gas-phase dissociative ionization e⁻ + HNEtMe → NHEt⁺ (rearranged) + CH3 + 2 e⁻, parent molecule: ethylmethylamine; r2SCAN-D4//ωB97X-D3(BJ); thermochemical threshold at 0 K: 8.51 eV
the reaction RhCl(PF3)* → RhCl* + PF3* on Si-terminated MnP-type RhSi(011) (axes b < a < c); r2SCAN+rVV10//rev-vdW-DF2 (remark: the same calculation in rev-vdW-DF2 missed its lab check; a much lower path may exist); intrinsic activation energy of the surface step, from the adsorbed reactant: 1.54 eV
a-InGaZnO (In:Ga:Zn = 2:1:1), O atom (bonded to 2 In, 1 Ga and 1 Zn; 2.41 Å from the defect) at an O vacancy (charge +2; the missing O was bonded to 1 In, 1 Ga and 1 Zn; nearest metals Ga at 2.1 Å, Zn at 2.1 Å, In at 2.3 Å, In at 3.7 Å and In at 3.8 Å); LAK on r2SCAN geometries (remark: such values missed their lab check; a learned potential made the glass); NQCC C_Q for ¹⁷O: -3.37 MHz
InGaZnO4 (P2/m), vacancy of O, with its cations ordered, on the O site with 1 Ga + 3 In neighbours at a mean 2.15 Å, net spin 0 μB at charge +2 and 1 μB at charge +1, in a metastable form at charge +1; DFT (r2SCAN) (remark: one charge is never the lowest (negative U); one charge would lose its carrier to a band; from an extrapolated curve; such barriers missed their lab check, and real ones can be far lower); electron capture barrier E$_b$ (classical, CCD, initial charge state q = +2): 0.17 eV; ΔE$_b$ for e⁻ capture (Marcus), initial charge state +2: 0.18 eV; Marcus barrier height for hole trapping at the defect with charge +1: 0.44 eV
HCl adsorbed on Ru(0001) already carrying 7.9 Cl adatoms per square nanometre, slab cell with a surface area of 1.02 nm²; r2SCAN+rVV10//rev-vdW-DF2 (remark: the same calculation in rev-vdW-DF2 missed its lab check on clean surfaces); adsorption energy, with more negative values meaning stronger binding: -0.17 eV
a-In-Zn-O (cation ratio In:Zn = 5:1), In atom (bonded to 6 O; 3.20 Å from the defect) at an O vacancy holding two H (charge +2; as one H on metal and a hydroxyl; the missing O was bonded to 4 In and 1 Zn; nearest metals Zn at 2.0 Å, In at 2.3 Å, In at 2.6 Å, In at 2.7 Å and In at 2.8 Å); DFT (r2SCAN) (remark: not checked against measurements; a learned potential made the glass; without the cell's charged background, about 0.2 eV higher per unit of positive charge; with the core hole its sign may differ); initial-state ΔBE(In 1s) vs. the In mean in the defect-free film: 0.19 eV; In 1s BE shift (initial state only, same atom, defective minus pristine): -0.12 eV
a-InGaZnO (In:Ga:Zn = 4:2:3), O atom (bonded to 3 In and 1 Zn; 2.98 Å from the defect) at an O vacancy holding one H (charge +1; as H on metal; the missing O was bonded to 3 In; nearest metals In at 2.1 Å, In at 2.2 Å, In at 2.4 Å, In at 3.1 Å and In at 3.2 Å); LAK on r2SCAN geometries (remark: such values missed their lab check; a learned potential made the glass; the sign means little, as η is near 1); NQCC C_Q for ¹⁷O: 2.47 MHz
cobalt aluminide (Pm$\bar{3}$m), freestanding 0.2 nm (110) film, 1 ML, T = 300 K, I ∥ [1$\bar{1}$0]; DFT (PBEsol) (remark: not checked against measurements); ballistic electrical conductance per unit transverse length: 4.53 G₀/nm; ballistic conductance per unit cross-sectional area: 1.76 ×10¹⁵ S/m²; ballistic conductance per unit area relative to bulk: 4.03; conductivity relative to bulk at the same constant relaxation time: 5.89; relative contribution of the majority spin channel to the total ballistic conductance: 54 %
wurtzite Al$_{0.75}$Sc$_{0.25}$N with silicon substituted on 12.5% of cation sites and a compensating cation-vacancy concentration of 4.17% of cation sites, zero external stress, random alloy modelled by one Al$_{28}$Sc$_{12}$Si$_6$N$_{48}$ SQS; DFT (PBEsol) (remark: not checked against measurements); a-axis lattice constant: 3.229 Å; lattice parameter c: 4.906 Å
SiBrCl_ads → SiBr_ads + Cl_ads on silicon-terminated tetragonal WSi$_2$(112); r2SCAN+rVV10//rev-vdW-DF2 (remark: the same calculation in rev-vdW-DF2 missed its lab check); intrinsic activation energy of the surface step, from the adsorbed reactant: 0.35 eV
a-InGaZnO (In:Ga:Zn = 5:1:3), O atom (bonded to 3 In and 1 Zn; 2.62 Å from the defect) at an O vacancy (charge 0; the missing O was bonded to 2 In, 1 Ga and 1 Zn; nearest metals Ga at 1.7 Å, Zn at 1.7 Å, In at 2.5 Å, In at 3.0 Å and Ga at 3.5 Å); DFT (r2SCAN) (remark: such values missed their lab check; a learned potential made the glass; the sign means little, as η is near 1); NQCC C_Q for ¹⁷O: -2.10 MHz; EFG tensor asymmetry: 0.94
elementary step CHC* + * → C2* + H* on NiSi$_2$(111) with Si termination; optB88-vdW//rev-vdW-DF2 (remark: not checked against measurements); energy change of the surface reaction, each species adsorbed on its own: 0.46 eV